Calculations on MnTiCl6 in R-3 (+3.38% shear strain between [11-20] and [0001]) with hybrid DFT (HSE06) yield a magnetization M of 0.6 Bohr magnetons per atom. With DFT-PBEsol, we obtain for UCuC₂ in #129 a magnetization M of 0.2 Bohr magnetons per atom.